Calculated properties

Within r²SCAN, the Mg-containing symmetric tilt CSL boundary Σ13 (431)[-111] in fcc-Cu (with 1.02 solute atoms per square nanometre) (remark: this method missed its lab check) is found to have a segregation energy from its most stable site in bulk Cu (negative if bound) (most stable site) of -0.76 eV.